Calculated properties

We ran LDA on FeNi [No. 221] (at a pressure of 2.5 GPa) and found that its electronic density of states near the Fermi level (within about 0.2 eV) is 1.549 states/eV per atom, its spin polarisation in the vicinity of the Fermi level is -83.75 % and its largest atomic spin magnetic moment is 2.600 μ_B. Experiment gives Fe0.5Ni0.5 (alloy, Fm-3m) at ambient pressure an ordered moment of 2.6 μB (for Fe, neutron diffraction and magnetometry). We ran HSE06@PBE on CaF₂I₂Zn [No. 166] and found that its computed minimum direct band gap is 4.793 eV. We ran PET-OMat-S+D3(BJ) (machine-learned potential) on ordered InTe₀.₅Se₀.₅ [No. 160] and found that its lowest q = 0 optical phonon frequency ν_opt (minus sign if imaginary) is 35.66 1/cm. We ran r²SCAN on GaAl3O6 [Cm] (remark: doubtful: it includes the strain energy of another functional's geometry) and found that its formation energy from the elements is -2.93 eV atom⁻¹. When ordered AlAs₀.₅Sb₀.₅ [No. 160] is calculated with GGA-PBE, the elastic constant C33 is 115.0 GPa, the elastic constant C44 is 29.46 GPa, the Hill-averaged Poisson ratio is 0.253, the empirically estimated Vickers hardness is 5.008 GPa, the vL (polycrystal) is 5.077 km s⁻¹ and the transverse sound velocity vt of the polycrystalline aggregate is 2.920 km s⁻¹. We ran GGA-PBE on CsO₆Se₂ [No. 227] and found that its lowest q = 0 optical phonon frequency ν_opt (minus sign if imaginary) is -126.2 1/cm. When C₄Ta₂TiV [No. 12] (under uniaxial strain of -2.4% in the [010] direction) is calculated with optB86b-vdW, the computed bandgap energy is 0.00 eV. When ordered SnS₀.₅Se₁.₅ [No. 156] (biaxial ε∥ = +2%, (0001) plane) is calculated with HSE06@PBE (remark: doubtful), the computed bandgap energy is 1.09 eV. We ran r²SCAN on BGa₂P₃ [No. 156] (at a pressure of 1.5 GPa) and found that its unit cell dimension a is 3.629 Å, its unit-cell edge length c is 8.996 Å, its density is 3.937 g cm⁻³, its average nearest-neighbor distance is 2.153 Å and its average distance from the P site to the atoms in its nearest-neighbour shell is 2.220 Å. We ran GGA-PBE on InLi [No. 227] and found that its electronic density of states near the Fermi level (within about 0.2 eV) is 0.220 states/eV per atom and its mean magnitude of the group velocity on the Fermi surface is 6.411 10⁵ m/s. We ran GGA-PBEsol on PdSi [No. 216] (at a pressure of 12 GPa) and found that its electronic density of states near the Fermi level (within about 0.2 eV) is 0.400 states/eV per atom and its mean magnitude of the group velocity on the Fermi surface is 10.42 10⁵ m/s. When GeInO₇ScSi [No. 1] (biaxial ε∥ = +2.4%, (001) plane) is calculated with GGA-PBEsol, the CBM effective mass is 0.42 m_e. When AlGaO₃ [No. 148] (at a pressure of 12 GPa) is calculated with GGA-PBE, the volumetric strain is -4.914 %. We ran PBE+D3(BJ) on β-ClHfN and found that its cell volume per atom is 17.0 A^3/atom. We ran LAK on O₆PbRu₂Sr [No. 225] and found that its cell volume per atom is 12.9 A^3/atom. When ordered In₀.₅Ga₀.₅AlSe₃ [No. 146] is calculated with revPBE+D3(BJ) (remark: doubtful: it includes the strain energy of another functional's geometry), the formation energy from the elements is -0.61 eV atom⁻¹. We ran MACE-MPA-0 (machine-learned potential) on AlGa₂In₂N₆Sc [No. 8] (+1% [001] uniaxial strain, lateral dimensions fixed) and found that its strain energy per atom is 0.858 meV/atom and its uniaxial stress (+ tensile, − compressive) is 2.068 GPa. When CLi₄SrTe [No. 160] is calculated with PET-MAD-S 1.6 (machine-learned potential), the lowest q = 0 optical phonon frequency ν_opt (minus sign if imaginary) is 63.27 1/cm. We ran GGA-PBEsol on ordered Ca₀.₅Sr₀.₅SnO₃ [No. 123] and found that its density is 5.791 g cm⁻³, its average nearest-neighbor distance is 2.184 Å, its unit cell dimension a is 4.044 Å, its unit-cell edge length c is 8.086 Å and its average distance from the Ca site to its 12 nearest neighbors is 2.843 Å. We ran MACE-MPA-0 (machine-learned potential) on CdMnO2 [R-3m] (+2.25% biaxial strain in the (0001) plane, other dimensions held) (remark: not the ground state) and found that its strain energy per atom is 13.32 meV/atom and its average in-plane stress (tensile positive) is 7.036 GPa. When SnSi3O8 [Fmm2] is calculated with GGA-PBE, the CBM effective mass is 0.87 m_e. We ran GLLB-SC on tetragonal BaO₃Ti [No. 99] (under uniaxial strain of -3% in the [001] direction) (remark: doubtful) and found that its hole effective mass (harmonic mean over directions) is 1.363 m_e. When Sc5FeSb3 [P63/mcm] is calculated with MACE-MPA-0 (machine-learned potential), the compression modulus is 65 GPa. When TaCl5 [P21/c] is calculated with PBE+D3(BJ) (remark: without LO-TO splitting), the highest optical phonon frequency at Γ is 410 1/cm.